Computed values

LaPtSn (space group #187), -3.6% biaxial strain in the (11-20) plane, other dimensions held | HSEsol (remark: without LO-TO splitting) | top zone-centre optical mode: 206 cm-1
alpha-AuO2F6, at 3 GPa | r²SCAN+D3(BJ) (remark: without LO-TO splitting) | top zone-centre optical mode: 1827 cm-1
ordered Ba0.5Sr0.5SbO2Cl (space group #38) | HISS+SOC (remark: without LO-TO splitting) | top zone-centre optical mode: 646 cm-1
rhombohedral perovskite CsGeI3 | DFT-PBEsol (remark: without LO-TO splitting) | top zone-centre optical mode: 88 cm-1
LiIrTe2 (space group #164), +4.5% shear strain between [11-20] and [1-100] | PET-OMAD-S (machine-learned potential) (remark: without LO-TO splitting) | top zone-centre optical mode: 332 cm-1
Rb2KTeH (space group #123), +3% uniaxial strain along [100] | DFT-r2SCAN (remark: without LO-TO splitting) | top zone-centre optical mode: 711 cm-1
CaVZnF6 (space group #149) | DFT-PBEsol (remark: without LO-TO splitting) | top zone-centre optical mode: 440 cm-1
PdPtNi2GeSi (space group #99), -0.8% uniaxial strain along [110] | DFT-PBEsol (remark: without LO-TO splitting) | top zone-centre optical mode: 417 cm-1
ordered Zr0.5Ti0.5WSi (space group #99) | DFT-PBEsol (remark: without LO-TO splitting) | top zone-centre optical mode: 399 cm-1
PbSi3CGe3 (space group Pmm2) | GFN1-xTB (tight binding) (remark: without LO-TO splitting) | top zone-centre optical mode: 732 cm-1
InGa5P3Sb3 (space group #156), at 2 GPa | PET-MAD-S 1.6+D3(BJ) (machine-learned potential) (remark: without LO-TO splitting) | top zone-centre optical mode: 381 cm-1
La4Lu2O9 (space group #164) | DFT-PBEsol (remark: without LO-TO splitting) | top zone-centre optical mode: 553 cm-1
NbMoN (space group #129), +2% biaxial strain in the (001) plane, other dimensions held | DFT-PBEsol (remark: without LO-TO splitting) | top zone-centre optical mode: 577 cm-1
In5P2As3 (space group Cm), at 6 GPa | DFT-HSE06 (remark: without LO-TO splitting) | top zone-centre optical mode: 358 cm-1
TaRh2In (space group #225) | MACE-MPA-0 (machine-learned potential) (remark: without LO-TO splitting) | top zone-centre optical mode: 175 cm-1
SrAgBi (space group #194) | DFT (LDA) (remark: without LO-TO splitting) | top zone-centre optical mode: 146 cm-1